{"compound": "Sc₄SbS₃", "space_group": "P6₃/mmc, no. 194", "method": "r2SCAN meta-GGA", "lattice constant a [Å]": 3.766, "lattice constant c [Å]": 25.22}
{"compound": "Pd₃FeLa₂As₄", "space_group": "C222, no. 21", "system": "Li at the Pd position (Li_{Pd}) (4-fold site), 1 in 9", "method": "DFT (PBEsol)", "remark": "not the ground state", "lattice constant a [Å]": 6.129, "lattice constant b [Å]": 6.145, "lattice constant c [Å]": 9.890, "mean distance from the doped site to its 4 nearest neighbours [Å]": 2.465, "change in volume per atom [%]": -0.146}
{"compound": "L12 TiPt3", "space_group": "Pm-3m", "system": "As substituting for Pt, 1 in 24", "method": "r2SCAN meta-GGA", "lattice constant a [Å]": 3.928, "mean distance from the doped site to its 12 nearest neighbours [Å]": 2.802, "change in volume per atom [%]": 0.573}
{"compound": "Cu₂AgPd₃", "space_group": "P4/mmm, no. 123", "method": "r2SCAN meta-GGA", "lattice constant a [Å]": 2.955, "lattice constant c [Å]": 9.754}
{"compound": "NbTaC", "space_group": "P3m1, no. 156", "system": "Sc at the Nb position (Sc_{Nb}) (site 4 of 5), 6.67% Sc", "method": "r2SCAN meta-GGA", "lattice constant a [Å]": 3.125, "lattice constant c [Å]": 24.87, "mean distance from the doped site to its 3 nearest neighbours [Å]": 2.276, "change in volume per atom [%]": 0.410}
{"compound": "In₂YbO₄", "space_group": "R3̄m, no. 166", "method": "DFT (PBEsol)", "lattice constant a [Å]": 3.603, "lattice constant c [Å]": 26.82, "density [g/cm³]": 7.710, "mean distance to the nearest neighbour [Å]": 2.083, "mean distance from Yb to its 6 nearest neighbours [Å]": 2.342}
{"compound": "Ga₂CoZr₆", "space_group": "P6̄2m, no. 189", "system": "Ta at the Zr position (Ta_{Zr}) (14-fold site), 5.56% Ta", "method": "r2SCAN meta-GGA", "lattice constant a [Å]": 7.792, "lattice constant c [Å]": 3.356, "mean distance from the doped site to its 2 nearest neighbours [Å]": 2.471, "change in volume per atom [%]": -0.997}
{"compound": "rutile SnO2", "space_group": "P42/mnm", "system": "Se substituting for Sn, 1 in 8", "method": "HSE06 hybrid DFT", "lattice constant a [Å]": 4.766, "lattice constant c [Å]": 3.187, "mean distance from the doped site to its 6 nearest neighbours [Å]": 2.052, "change in volume per atom [%]": 0.407}
{"compound": "Ga₆InN₇", "space_group": "R3, no. 146", "system": "C at the N position (C_{N}) (site 1 of 3), 1 in 14", "method": "r2SCAN meta-GGA", "lattice constant a [Å]": 8.608, "lattice constant c [Å]": 7.901, "mean distance from the doped site to its 4 nearest neighbours [Å]": 2.025, "change in volume per atom [%]": 0.904}
{"compound": "ordered W₁.₅Mo₀.₅CuAl₅", "space_group": "P4/mmm, no. 123", "method": "r2SCAN meta-GGA", "lattice constant a [Å]": 5.314, "lattice constant c [Å]": 8.205}
{"compound": "Cr₂TeO₆", "system": "(001)-oriented slab, about 9 Å thick", "method": "DFT (PBEsol)", "lattice constant a [Å]": 4.547, "mean distance to the nearest neighbour [Å]": 1.808, "height between the outermost atoms [Å]": 8.859}
{"compound": "K2CuVS4", "space_group": "Fddd", "method": "HSE06 hybrid DFT", "lattice constant a [Å]": 5.438, "lattice constant b [Å]": 13.09, "lattice constant c [Å]": 22.87}
{"compound": "Ni₂Pt₆Nb", "system": "(100)-oriented slab, about 11 Å thick (on the ordered crystal's own axes)", "method": "DFT (PBEsol)", "lattice constant a [Å]": 3.826, "lattice constant b [Å]": 6.101, "mean distance to the nearest neighbour [Å]": 2.604, "height between the outermost atoms [Å]": 9.882}
{"compound": "Ge8S3Se4Te", "space_group": "Cm", "method": "DFT (PBEsol)", "lattice constant a [Å]": 6.756, "lattice constant b [Å]": 3.890, "lattice constant c [Å]": 26.12}
{"compound": "Hg4SSe3", "space_group": "Pmm2", "method": "r2SCAN meta-GGA", "lattice constant a [Å]": 4.324, "lattice constant b [Å]": 8.660, "lattice constant c [Å]": 6.119}
{"compound": "RbTeF₆", "system": "(112̄0)-oriented slab, about 8 Å thick (on the ordered crystal's own axes)", "method": "DFT (PBEsol)", "lattice constant a [Å]": 5.291, "lattice constant b [Å]": 6.968, "mean distance to the nearest neighbour [Å]": 2.116, "height between the outermost atoms [Å]": 6.896}
{"compound": "YSO", "space_group": "Cmce, no. 64", "method": "HSE06 hybrid DFT", "lattice constant a [Å]": 12.41, "lattice constant b [Å]": 5.649, "lattice constant c [Å]": 5.641, "density [g/cm³]": 4.600, "mean distance to the nearest neighbour [Å]": 2.182, "shortest distance between two atoms [Å]": 2.079}
{"compound": "IrRuMgGe", "space_group": "F4̄3m, no. 216", "method": "r2SCAN meta-GGA", "lattice constant a [Å]": 6.056, "density [g/cm³]": 11.67, "mean distance to the nearest neighbour [Å]": 2.622, "shortest distance between two atoms [Å]": 2.622}
{"compound": "In₃NP₂", "space_group": "I4̄m2, no. 119", "system": "S at the P position (S_{P}), 1 in 10", "method": "r2SCAN meta-GGA", "lattice constant a [Å]": 3.965, "lattice constant c [Å]": 16.82, "mean distance from the doped site to its 4 nearest neighbours [Å]": 2.598, "change in volume per atom [%]": 0.527}
{"compound": "Hf3Cu4Si2", "space_group": "P-62m", "method": "r2SCAN meta-GGA", "lattice constant a [Å]": 6.266, "lattice constant c [Å]": 3.956}
{"compound": "Ir2Rh", "system": "(001) film, about 11 Å thick", "method": "DFT (PBEsol)", "lattice constant a [Å]": 3.813, "lattice constant b [Å]": 3.813, "mean distance to the nearest neighbour [Å]": 2.645, "height between the outermost atoms [Å]": 9.384}
{"compound": "HgZn2SSe2", "space_group": "P1", "method": "HSE06 hybrid DFT", "lattice constant a [Å]": 13.51, "lattice constant b [Å]": 4.051, "lattice constant c [Å]": 5.783, "density [g/cm³]": 6.040, "mean distance to the nearest neighbour [Å]": 2.431, "mean distance from Zn to its 4 nearest neighbours [Å]": 2.434}
{"compound": "V₁₀Ge₇", "space_group": "P3̄1m, no. 162", "system": "Al at the Ge position (Al_{Ge}) (6-fold site), 14.3% Al", "method": "r2SCAN meta-GGA", "lattice constant a [Å]": 7.342, "lattice constant c [Å]": 5.029, "mean distance from the doped site to its 6 nearest neighbours [Å]": 2.409, "change in volume per atom [%]": -0.125}
{"compound": "pyrite-type palladium pernitride", "space_group": "Pa3̄, no. 205", "method": "r2SCAN meta-GGA", "remark": "doubtful", "lattice constant a [Å]": 5.025}